[HSE06+D3] triclinic Bi4Sb2Se9 (P-1, triclinic): mean bond length at the Sb site for 6-fold coordination = 2.901 Å
[r2SCAN meta-GGA] monoclinic Sc10Sb3As5Se2 (Pm, monoclinic): mean bond length at the Sb site for 6-fold coordination = 2.859 Å, mean bond length at the As site for 6-fold coordination = 2.763 Å
[r2SCAN meta-GGA] orthorhombic Sc5SbAs3S (Imm2, orthorhombic): mean bond length at the Sb site for 6-fold coordination = 2.845 Å
[HSE06+D3] BiSbSSeTe (Pm): mean bond length at the Sb site for 6-fold coordination = 2.918 Å, mean bond length at the Bi site for 6-fold coordination = 2.936 Å